First-principles data

PET-OMat-S (machine-learned potential) gives Au4Cu3 (No. 139) (remark: without LO-TO splitting) a top zone-centre optical mode of 202 cm⁻¹.